Calculated properties

* SnSb (tin antimonide) (space group Pmna), -2% biaxial strain in the (001) plane: SevenNet-l3i5 (machine-learned potential) E_strained − E_unstrained 5.737 meV atom⁻¹, average in-plane stress (σxx + σyy)/2 (tensile > 0) -1.646 GPa
* Ba3HfTi2O9 (space group Amm2), +1.2% uniaxial strain along [001]: DFT (PBEsol) E_strained − E_unstrained 1.017 meV atom⁻¹, uniaxial tensile stress (negative in compression) 2.279 GPa
* Sc6GaN7 (space group Immm), +1% biaxial strain in the (001) plane: SevenNet-l3i5 (machine-learned potential) E_strained − E_unstrained 2.920 meV atom⁻¹, average in-plane stress (σxx + σyy)/2 (tensile > 0) 4.082 GPa
* LaNi₃ (space group R-3m), +2% uniaxial strain along [1-100]: PET-OMat-S (machine-learned potential) E_strained − E_unstrained 1.886 meV atom⁻¹, uniaxial tensile stress (negative in compression) 1.997 GPa
* hexagonal tungsten mononitride (space group P-6m2), +1.6% biaxial strain in the (0001) plane: DFT (PBE) (remark: doubtful) E_strained − E_unstrained 10.25 meV atom⁻¹
* TiSiC2 (space group P63mc), +3% biaxial strain in the (0001) plane, other dimensions held: DFT (PBE) E_strained − E_unstrained 26.84 meV atom⁻¹, average in-plane stress (σxx + σyy)/2 (tensile > 0) 11.68 GPa
* ordered W₀.₂₅Mo₀.₇₅N (space group C2/m), +1.5% biaxial strain in the (001) plane, other dimensions held: PET-OMAD-S (machine-learned potential) E_strained − E_unstrained 11.36 meV atom⁻¹, average in-plane stress (σxx + σyy)/2 (tensile > 0) 11.93 GPa
* MgSiNSb (space group P3m1), +1% uniaxial strain along [0001]: RPBE E_strained − E_unstrained 0.527 meV atom⁻¹, uniaxial tensile stress (negative in compression) 0.832 GPa
* CuGaI₄ (space group I-4), +0.75% biaxial strain in the (001) plane: PET-OMAD-S (machine-learned potential) E_strained − E_unstrained 0.089 meV atom⁻¹, average in-plane stress (σxx + σyy)/2 (tensile > 0) 0.053 GPa
* Rh₅Ga₂As (space group Pbam), +1.5% biaxial strain in the (100) plane, other dimensions held: MACE-MPA-0 (machine-learned potential) E_strained − E_unstrained 8.632 meV atom⁻¹, average in-plane stress (σxx + σyy)/2 (tensile > 0) 6.136 GPa
* Ti₃InN (space group Pm-3m), +2.25% uniaxial strain along [110]: DFT (PBE) E_strained − E_unstrained 0.677 meV atom⁻¹, uniaxial tensile stress (negative in compression) 1.585 GPa
* Pb₂ZrGeO₆ (space group Amm2), -2.4% biaxial strain in the (100) plane: revPBE E_strained − E_unstrained 5.094 meV atom⁻¹, average in-plane stress (σxx + σyy)/2 (tensile > 0) -2.575 GPa
* NiAl₇ (space group C2/m), -1.5% biaxial strain in the (001) plane: MACE-MPA-0 (machine-learned potential) E_strained − E_unstrained 2.493 meV atom⁻¹, average in-plane stress (σxx + σyy)/2 (tensile > 0) -1.768 GPa
* InGaSe2 (space group R3m), +3.6% uniaxial strain along [11-20], other dimensions held: SevenNet-l3i5+D3(BJ) (machine-learned potential) E_strained − E_unstrained 6.962 meV atom⁻¹, uniaxial tensile stress (negative in compression) 2.237 GPa
* SnGe₄Si (space group Imm2), -1% biaxial strain in the (001) plane: GFN1-xTB (tight binding) E_strained − E_unstrained 1.543 meV atom⁻¹, average in-plane stress (σxx + σyy)/2 (tensile > 0) -0.992 GPa
* ZrNbCN (space group P4/mmm), +1% biaxial strain in the (001) plane: PET-OMat-S (machine-learned potential) E_strained − E_unstrained 4.235 meV atom⁻¹, average in-plane stress (σxx + σyy)/2 (tensile > 0) 5.599 GPa
* W₂Mo₅ (space group C2/m), -1% uniaxial strain along [001]: SevenNet-l3i5 (machine-learned potential) E_strained − E_unstrained 0.780 meV atom⁻¹, uniaxial tensile stress (negative in compression) -1.559 GPa
* CaMoS₂Cl (space group I-4m2), -1.5% uniaxial strain along [100]: PET-OMAD-S (machine-learned potential) E_strained − E_unstrained 1.169 meV atom⁻¹, uniaxial tensile stress (negative in compression) -0.990 GPa
* orthorhombic magnesium germanium nitride (space group Pna2₁), +0.75% biaxial strain in the (001) plane: PET-OMat-S (machine-learned potential) E_strained − E_unstrained 1.322 meV atom⁻¹, average in-plane stress (σxx + σyy)/2 (tensile > 0) 2.305 GPa
* Ga2Al3P3As2 (space group Cm), -4.5% biaxial strain in the (100) plane: SevenNet-0 (machine-learned potential) E_strained − E_unstrained 36.57 meV atom⁻¹, average in-plane stress (σxx + σyy)/2 (tensile > 0) -6.054 GPa
* Cd₂ZnS₃ (space group C2), -1% biaxial strain in the (001) plane: PET-OMat-S+D3(BJ) (machine-learned potential) E_strained − E_unstrained 1.146 meV atom⁻¹, average in-plane stress (σxx + σyy)/2 (tensile > 0) -0.792 GPa
* Nb₃W₃C₅ (space group Cm), +1.6% biaxial strain in the (001) plane, other dimensions held: SevenNet-l3i5 (machine-learned potential) E_strained − E_unstrained 8.627 meV atom⁻¹, average in-plane stress (σxx + σyy)/2 (tensile > 0) 7.015 GPa
* Ba₂BiTaO₆ (space group I4/m), +2.4% uniaxial strain along [001], other dimensions held: PET-OMAD-S (machine-learned potential) E_strained − E_unstrained 6.824 meV atom⁻¹, uniaxial tensile stress (negative in compression) 5.596 GPa
* Cu3Au-type Ni₃Mn, -1% biaxial strain in the (111) plane: MEAM (force field) E_strained − E_unstrained 2.408 meV atom⁻¹, average in-plane stress (σxx + σyy)/2 (tensile > 0) -3.503 GPa
* Ca₃Mn₂O₇ (space group Cmc2₁), +1.5% uniaxial strain along [001]: PET-OMat-S (machine-learned potential) E_strained − E_unstrained 1.181 meV atom⁻¹, uniaxial tensile stress (negative in compression) 2.163 GPa
* TiNbSi₄ (space group F222), +1.6% uniaxial strain along [100], other dimensions held: SevenNet-l3i5 (machine-learned potential) E_strained − E_unstrained 2.698 meV atom⁻¹, uniaxial tensile stress (negative in compression) 3.643 GPa
* AlB3N4 (space group P-4m2), +3% biaxial strain in the (110) plane: PET-OMat-S (machine-learned potential) E_strained − E_unstrained 23.46 meV atom⁻¹, average in-plane stress (σxx + σyy)/2 (tensile > 0) 17.31 GPa
* tsumoite (bismuth monotelluride), +2.4% biaxial strain in the (0001) plane, other dimensions held: PET-OMAD-S+D3(BJ) (machine-learned potential) E_strained − E_unstrained 9.859 meV atom⁻¹, average in-plane stress (σxx + σyy)/2 (tensile > 0) 1.911 GPa
* In₆Sb₅N (space group P31m), -3.6% biaxial strain in the (0001) plane: PET-OMAD-S (machine-learned potential) E_strained − E_unstrained 24.56 meV atom⁻¹, average in-plane stress (σxx + σyy)/2 (tensile > 0) -3.709 GPa
* Chevrel-phase Mo₆SnS₈, +1.6% uniaxial strain along [0001]: DFT (PBEsol) E_strained − E_unstrained 2.411 meV atom⁻¹, uniaxial tensile stress (negative in compression) 2.726 GPa
* Ni₃GeSi₂ (space group Pmm2), +2% biaxial strain in the (001) plane, other dimensions held: MACE-MPA-0 (machine-learned potential) E_strained − E_unstrained 9.494 meV atom⁻¹, average in-plane stress (σxx + σyy)/2 (tensile > 0) 5.976 GPa
* Ba₄CaZr₅O₁₅ (space group Cmmm), +1% uniaxial strain along [001]: rigid-ion Morse (force field) E_strained − E_unstrained 1.549 meV atom⁻¹, uniaxial tensile stress (negative in compression) 3.351 GPa